Simulation summary

[DFT-r2SCAN] Pt2AgAu in R-3m, rhombohedral: Au NQCC (absolute value) = 27.6 MHz, highest Au NQR frequency = 13.8 MHz
[r2SCAN with HSE06 band edges] In3AlN4 in Cm, In on Al's site, in equilibrium with the phases into which the crystal would decompose (remark: Its formation energy is below zero at every Fermi level, so either the crystal takes up this defect in bulk, or a competing phase that would limit it isn't listed): formation energy E_f of the defect with charge 0 for a Fermi level at the top of the valence band = -0.63 eV
[DFT-r2SCAN] Sc2Pd3Au2 in C2/m, monoclinic: EFG tensor eigenvalue V_zz for Au = -9.52 ×10²¹ V/m², Au quadrupolar asymmetry parameter η_Q = 0.87
[DFT-r2SCAN] CaY2Sc in P4/mmm, tetragonal: Néel temperature = 403 K, mean-field ordering temperature = 523 K, spin-wave velocity along the slowest direction = 97 km s⁻¹
[DFT-r2SCAN] HgMo6S8 in R-3, rhombohedral: EFG tensor eigenvalue V_zz for Hg = -51.2 ×10²¹ V/m², Hg quadrupolar asymmetry parameter η_Q = 0.00, Hg NQCC (absolute value) = 479 MHz, highest Hg NQR frequency = 239 MHz
[DFT-r2SCAN] Ca2AgAu in Amm2, orthorhombic: EFG tensor eigenvalue V_zz for Au = 13.5 ×10²¹ V/m², Au quadrupolar asymmetry parameter η_Q = 0.49, Au NQCC (absolute value) = 178 MHz, highest Au NQR frequency = 92.5 MHz
[DFT-r2SCAN] perovskite SrIrO3 in Pnma: Ir NQCC (absolute value) = 182 MHz, highest Ir NQR frequency = 92.9 MHz
[HSE06 + SOC] BaIn2Se2S2 in Cccm, electrons: Seebeck coefficient (1e+21 cm⁻³ doping, 600 K) = -55 μV/K
[DFT-r2SCAN] TlAgHgF6 in P42nm, tetragonal: EFG tensor eigenvalue V_zz for Hg = 11.2 ×10²¹ V/m², Hg quadrupolar asymmetry parameter η_Q = 0.16
[DFT-r2SCAN] MgNi14Ir in Amm2, orthorhombic: Mg quadrupolar asymmetry parameter η_Q = 0.00, EFG tensor eigenvalue V_zz for Ir = 4.01 ×10²¹ V/m², Ir quadrupolar asymmetry parameter η_Q = 0.82
[r2SCAN + SOC] Cr2CoIr in I4/mmm: Ir orbital moment for magnetization along the a axis = 0.051 μ_B, μ_orb of Cr (spins ∥ b) = 0.021 μ_B, μ_orb of Co (spins ∥ b) = 0.054 μ_B, μ_orb of Ir (spins ∥ b) = 0.018 μ_B
[r2SCAN + SOC] Bi3SeS3 in P21/m, monoclinic, conduction-band electrons (remark: The undoped crystal's own electrons and holes change the coefficient by 10 μV/K or more up to 10²¹ per cm³ at 300 K, up to 10²¹ at 600 K and up to 10²¹ at 900 K, and the second set's often at heavier doping and lower temperature too. Those values, of which some even have their sign reversed, hang on the overlap, and on giving electrons and holes the same relaxation time. r2SCAN can close a real gap. HSE06 gives these bands no gap): Seebeck coefficient (1e+19 cm⁻³ doping, 600 K) = -6 μV/K
[r2SCAN+U] double perovskite La2CoFeO6 in P21/c, monoclinic: μ_0M_s = 0.50 T
[G0W0@r2SCAN] double perovskite lanthanum magnesium titanate, on the r2SCAN structure: computed direct gap E_g^dir = 5.22 eV
[r2SCAN + SOC] TaNb2VSe8 in R3m, rhombohedral: Ta orbital moment for magnetization along the a axis = -0.012 μ_B
[HSE06 + SOC] BaAuTeF in P4/nmm, tetragonal: thermoelectric power of the undoped crystal at 600 K = -248 μV/K
[GW (G0W0@r2SCAN)] Cu6SnWSe8 in F-43m, cubic: computed E_g (with SOC) = 0.96 eV
[DFT-r2SCAN] La6SiN4 in Cmcm, orthorhombic: distance to the convex hull = 16 meV per atom, atomization energy per atom = 5.58 eV/atom, density of states at the Fermi level = 0.38 per eV per atom, band-structure Sommerfeld coefficient γ_band = 9.8 mJ/(mol K²), density ρ = 6.41 g cm⁻³
[r2SCAN+rVV10] Ca5BiP2 in I4/mcm: m* of holes parallel to the (001) plane = 2.4 m_0, hole effective mass along c = 0.84 m_0
[DFT-r2SCAN] La3Mg3Pt2In in P-62m: EFG tensor eigenvalue V_zz for Pt = 27.7 ×10²¹ V/m², Pt quadrupolar asymmetry parameter η_Q = 0.00
[DFT-r2SCAN] K3HgZn2F9 in P-3m1, trigonal: EFG tensor eigenvalue V_zz for Hg = -6.61 ×10²¹ V/m², Hg quadrupolar asymmetry parameter η_Q = 0.00, Hg NQCC (absolute value) = 61.8 MHz, highest Hg NQR frequency = 30.9 MHz
[GW (G0W0@HSE06)] Cu2HgGeTeSe3 in Cm, monoclinic: computed direct gap E_g^dir = 0.58 eV
[r2SCAN + SOC] Hf5Co6Al in Immm, orthorhombic: orbital moment of Al for c-axis magnetisation = 0.001 μ_B, μ_orb of Al (spins ∥ b) = 0.004 μ_B
[r2SCAN + SOC] MnFeAl2 in I4/mmm, tetragonal: anisotropy constant K = -0.30 MJ/m³, magneto-crystalline anisotropy energy E_MCA = -0.050 meV per magnetic atom